{"compound": "Si(110) surface covered with adsorbed chlorine", "system": "reaction GeH4(g) + Cl* → GeH3* + HCl(g) (exchange with a surface group; the two bonds swap partners) at a surface Si atom, A = 1.25 nm² per surface cell", "method": "HSE06-D3(BJ)//r²SCAN+rVV10", "remark": "not checked against measurements; includes the strain of a crowded layer", "E_a from the adsorbed state [eV]": 3.46, "ΔE‡ measured from the infinitely separated reactants [eV]": 3.25, "activation energy of the reverse reaction starting from the adsorbed products [eV]": 0.54}
{"compound": "Y(MeCp)3 adsorbed on α-cristobalite SiO2(101) with 4.9 single silanols per nm²", "system": "molecularly adsorbed at 0.61 per nm²", "method": "ωB97M-V//r²SCAN+rVV10", "remark": "the same calculation in r2SCAN+rVV10 missed its lab check", "E_ads (negative for stable adsorption) [eV]": -1.56}
{"compound": "SiO2/Si(110) interface", "system": "O atom (bonded to 2 Si at 1.66 to 1.68 Å with an angle of 120°; 1.5 Å from the defect's centre; 0.3 Å into the Si from the interface) at a Si vacancy (charge 0; 1.0 Å into the Si from the interface) in a stack", "method": "r²SCAN ΔSCF on HSE06 geometries", "remark": "atoms' shifts narrowly missed their lab check; one small model of the interface; atoms move off their sites; includes this model's interface dipole", "O 1s CLS vs. mean BE inside defect-free a-SiO2 [eV]": -0.88}
{"compound": "isolated He⁰–Sb⁰ atom pair", "system": "b = 0 trajectory on the lowest electronic state found, as a function of relative translational energy", "method": "scalar-relativistic CCSD(T)", "remark": "not checked against measurements", "minimum approach distance at an energy of 1000 eV [Å]": 0.2855, "minimum approach distance at an energy of 3000 eV [Å]": 0.1624}
{"compound": "hydroxylated monoclinic ZrO2(-111), with 4.5 bridging OH per nm²", "system": "reaction C4H12NSi* + H2 → C4H13NSi + H* at a full inhibitor layer of bis(dimethylamino)dimethylsilane (bound by SiMe2(NMe2)2 + H* → SiC4H12N* + C2H7N; 2.3 per nm²), 1.33 nm² cell, gas at 10 Pa", "method": "transition-state theory on r²SCAN+rVV10", "remark": "this method missed its lab check on layers' densities and losses; a higher saddle may lie on the way", "log10(r_net / s⁻¹) per site at 150 °C, competing reactions neglected": -19.2, "log10(r_net / s⁻¹) per site at 250 °C, competing reactions neglected": -15.1, "log10(r_net / s⁻¹) per site at 350 °C, competing reactions neglected": -12.3, "log10(r_net / s⁻¹) per site at 450 °C, competing reactions neglected": -10.3}
{"compound": "reaction Pt(C2H4)(CO)3(g) + e⁻ → Pt(CO)3⁻(g) + C2H4⁺(g) + e⁻", "method": "r²SCAN-D4//ωB97X-D3(BJ)", "remark": "not checked against measurements", "0 K thermochemical threshold energy [eV]": 8.98}
{"compound": "SiCl4/β-Si3N4(10-10) (clean surface)", "system": "molecularly adsorbed at 0.76 per nm²", "method": "ωB97M-V//r²SCAN+rVV10", "remark": "not checked against measurements; at best metastable, as a reacted form is lower in r2SCAN+rVV10", "E_ads (negative for stable adsorption) [eV]": -0.87}
{"compound": "Cl-terminated Si0.5Ge0.5(100)-(2×1) (one Cl per dimer atom)", "system": "one impact of a neutral 25 eV Ar atom, incident along the normal, aimed at a point 0.1 Å from the highest atom, which is Cl, on a line that passes 0.10 Å from Cl 2.0 Å above the top and 0.75 Å from Ge at the top, slab at 0 K, depths below the host's highest atom, negative above it", "method": "r²SCAN molecular dynamics", "remark": "one trajectory, not a mean", "potential energy change at 1.2 fs [eV]": -0.01, "potential energy change at 7.1 fs [eV]": 0.07, "potential energy change at 13 fs [eV]": 1.05, "potential energy change at 19.3 fs [eV]": 6.86, "potential energy change at 25.9 fs [eV]": 14.07, "potential energy change at 38.2 fs [eV]": 7.89}
{"compound": "amorphous In-Ga oxide (In:Ga = 1:5)", "system": "O vacancy holding two H (charge +1; as H2; the missing O was bonded to 1 In and 2 Ga; nearest metals Ga at 1.9 Å, Ga at 2.2 Å, In at 2.4 Å, Ga at 3.3 Å and Ga at 3.6 Å)", "method": "hybrid DFT (HSE06)", "remark": "not checked against measurements; a learned potential made the glass", "E(q) − [E(q+1) + E(q−1)]/2 (positive means charge state q is never stable) [eV]": 1.89}
{"compound": "the reaction Rh(C2H4)2(Cp)* → Rh(C2H4)(Cp)* + C2H4* on Rh(111)", "method": "harmonic transition-state theory on optB88-vdW//rev-vdW-DF2", "remark": "the same calculation in rev-vdW-DF2 missed its lab check on barriers; a lower path, on which other bonds change too, may exist", "200 °C forward rate constant, log10(k/s⁻¹)": -2.2, "300 °C forward rate constant, log10(k/s⁻¹)": 0.5, "400 °C forward rate constant, log10(k/s⁻¹)": 2.4, "log10 of the reverse rate constant in s⁻¹ at 300 °C, per site at unit coverages": -13.7, "base-10 logarithm of the reactive sticking coefficient at 300 °C": -5.0}
{"compound": "gas-phase reaction MoO2Br2 + B(OH)(OSiH3)2 → MoO(OB(OSiH3)2)(OH)Br2", "system": "second reactant: a molecular model of boron's hydroxyl; surface modeled: silica", "method": "transition-state theory with Eckart tunneling on ωB97M-V//ωB97X-D3(BJ)", "remark": "not checked against measurements; part of the path wasn't followed, so the barrier may be higher", "log10 of the per-collision reaction probability at 100 °C in the high-pressure limit": -18.2, "log10 of the per-collision reaction probability at 200 °C in the high-pressure limit": -15.8, "log10 of the per-collision reaction probability at 300 °C in the high-pressure limit": -14.3, "log10 of the per-collision reaction probability at 400 °C in the high-pressure limit": -13.2}
{"compound": "wurtzite Al0.75Sc0.25N doped with O (6.25% of anion sites), charge-compensated by cation vacancies (2.08% of cation sites)", "system": "cell and ions relaxed to zero stress, single Al35Sc12N45O3 SQS cell", "method": "r²SCAN+rVV10", "mean q_B(Al) [e]": 2.50, "mean q_B(Sc) [e]": 1.90, "mean q_B(N) [e]": -2.34, "mean q_B(O) [e]": -1.59}
{"compound": "amorphous indium gallium zinc oxide with an atomic ratio of In:Ga:Zn = 1:1:2", "system": "H atom (neighbours Zn at 1.68 Å (which has 4 O), Ga at 1.70 Å (4 O); nearest O at 2.47 and 2.51 Å) at interstitial H (charge -1; as H on metal; nearest metals Zn at 1.7 Å, Ga at 1.7 Å, Zn at 2.9 Å, Zn at 3.0 Å and In at 3.3 Å)", "method": "DFT (r2SCAN)", "remark": "such values missed their lab check, which had only other elements; a learned potential made the glass; usually not the lowest form at this charge; includes a lasting rearrangement of the glass", "nuclear quadrupole coupling constant C_Q of ²H [MHz]": 0.047, "asymmetry η_Q of the quadrupole coupling tensor": 0.86}
{"compound": "ScAu4", "space_group": "I4/m, No. 87", "system": "cell and coordinates from the r²SCAN meta-GGA", "method": "DFT (r2SCAN)", "v_F (Fermi-surface average) [×10⁵ m/s]": 7.67}
{"compound": "monoclinic HfO2", "space_group": "P21/c", "system": "Ru on Hf's site, charge +1, spin 3/2, about C1 symmetry, nucleus: Hf with 7 O at 2.03 to 2.22 Å, 3.18 Å from the atom with the most spin", "method": "hybrid DFT (HSE06)", "remark": "hardly checked against measurements for such a metal; the isotropic part lacks core polarization", "isotropic hyperfine coupling constant of ¹⁷⁷Hf [MHz]": 9.02, "axial part (A∥ − A_iso)/2 of the ¹⁷⁷Hf hyperfine tensor [MHz]": 0.81}
{"compound": "Br substituting for one W atom in the first layer of the W(110) surface", "system": "relaxed Br position: off-site", "method": "RPBE on rescaled rev-vdW-DF2 geometries", "remark": "the same calculation in rev-vdW-DF2 missed its lab check on pure metals", "Br-for-W substitutional energy with μ(Br) = E(HBr, gas) − ½E(H2, gas) and μ(W) = E(solid W) per atom [eV]": -0.40, "segregation energy relative to the equivalent site 4.4 Å below the surface (negative if this site is favored) [eV]": -5.91}
{"compound": "F-covered Ru(0001) at a coverage of 11.9 F atoms/nm², starting from the clean surface", "system": "reaction HF(g) → F(surface) + 1/2 H2(g), surface area of 0.76 nm² per cell", "method": "RPBE//r²SCAN+rVV10", "remark": "r2SCAN+rVV10 missed its lab check", "mean reaction energy between zero coverage and this coverage [eV]": 0.16}
{"compound": "low-density amorphous InGaZnO4 (5.53 g/cm³)", "system": "In atom (neighbours O at 2.05, 2.07, 2.18, 2.19 and 2.32 Å; nearest metal Ga at 3.22 Å; 7.83 Å from the defect) at an O vacancy (charge +1; the missing O was bonded to 1 Ga and 2 Zn; nearest metals Ga at 1.8 Å, Zn at 1.9 Å, Zn at 2.2 Å, Zn at 3.2 Å and Zn at 3.5 Å)", "method": "DFT (r2SCAN)", "remark": "a learned potential made the glass; this form is never the stable one in HSE06", "s-orbital spin population in the atom's PAW sphere [electrons]": 0.006, "α minus β p-electron population in the atom's PAW sphere [electrons]": 0.002, "d spin density integrated over the atom's PAW sphere [electrons]": 0.000}
{"compound": "reaction Ir(acac)* + H* → Ir* + Hacac* on Si-terminated IrSi(011) (axes b < a < c)", "system": "Hacac: acetylacetone (enol), acac: acetylacetonate", "method": "rev-vdW-DF2", "remark": "this method puts whole depositions too far uphill", "ΔE of reaction with adsorbates at infinite separation [eV]": 0.56}
{"compound": "TiN(111), with a full layer of O in the places of the next N, and H on one O in three", "system": "MoOF4 adsorbed, 0.93 nm² cell", "method": "transition-state theory on rev-vdW-DF2//r²SCAN+rVV10", "remark": "not checked against measurements; crowded by its periodic images; the adsorbed molecule is an ion", "Arrhenius activation energy E_a,des for desorption of the intact molecule, T = 250 °C [eV]": 1.32, "150 °C rate constant for desorption as the intact molecule, as log10(k/s⁻¹)": 1.4, "250 °C rate constant for desorption as the intact molecule, as log10(k/s⁻¹)": 4.4, "350 °C rate constant for desorption as the intact molecule, as log10(k/s⁻¹)": 6.5, "450 °C rate constant for desorption as the intact molecule, as log10(k/s⁻¹)": 7.9}
{"compound": "Mo (molybdenum)", "space_group": "Im-3m, No. 229", "system": "(311) face, unreconstructed (211) vicinal", "experiment": "Mo (Im-3m): mean surface energy = 1.96 J/m² (solid-vapor, at the melting point)", "method": "RPBE on rescaled PBEsol geometries", "remark": "not checked against measurements", "surface energy γ [J m⁻²]": 2.90}
{"compound": "α-Al2O3(0001) (hydroxylated, bridging OH: 15.3 nm⁻²)", "system": "band of the O-H stretch of weakly hydrogen-bonded OH bonded to two Al (2 modes per cell) at the reacting site after the step O-H* + SiMe3(NMe2) → O-SiMe3* + HNMe2, in-plane cell area of 1.4 nm²", "method": "DFT (PBEsol)", "remark": "not checked against measurements; the product may have lower forms; rough, from few k-points", "I_IR per cell (in-plane, x + y) [km/mol]": 91}
{"compound": "beta-gallium oxide", "space_group": "C2/m, No. 12", "system": "C_i defect, spin magnetic moments of 1 and 0 μB in charge states -1 and -2, respectively", "method": "DD-r²SCAN + one-dimensional multiphonon theory with HSE06 coupling", "remark": "depends on where the coupling is taken; such values missed their lab check badly, and real capture can be far faster", "direct multiphonon electron capture cross-section at 300 K, charge state -1 [cm²]": 6.7e-21}
{"compound": "electron-impact ion-pair formation from gas-phase TaH2F3 giving TaHF3⁺ and H⁻", "method": "r²SCAN-D4//ωB97X-D3(BJ)", "remark": "not checked against measurements", "0 K thermochemical threshold energy [eV]": 9.75}